Li<sub>2</sub>CaSiO<sub>4</sub>(100) surface (I-42m)
functional: band alignment in G0W0 (on r2SCAN's bands)
ionisation energy by G0W0: 9.87 eV
electron affinity by G0W0: 1.19 eV